Computed values

* tetragonal LiLaInGa$_{5}$ (P4/mmm): PET-OMat-S (machine-learned potential) volume 21 Å3/atom
* trigonal Y$_{3}$Si$_{2}$I (P$\bar{3}$m1), neutral silicon interstitial, 24-atom cell: PBEsol maximum host-atom displacement 2.298 Å
* trigonal LaAl$_{2}$Pb$_{2}$ (P$\bar{3}$m1), (10$\bar{1}$1) slab, 7.3 Å film: PBE workfunction 3.9 eV
* r-BN (R3m), sheet, 2 layers: LDA (VWN) conduction-band effective mass 0.50 m_0
* orthorhombic TiMoAl$_{4}$ (Amm2), gallium on the aluminum site (site 3 of 4), 1 in 24: PBEsol substitution energy E$_{sub}$ 0.0 eV
* YInN2 (I41/amd), (001) surface, 9.3 Å film: PBEsol mean distance to the closest neighbouring atom 2.285 Å, film thickness measured between the outermost atomic centers 7.026 Å, shortest interatomic distance 2.242 Å
* zinc-blende MgSe (F-43m): PBE static dielectric constant κ 7
* trigonal VS$_{2}$ (P$\bar{3}$m1), sheet, 1 layer: PW91 workfunction 5.4 eV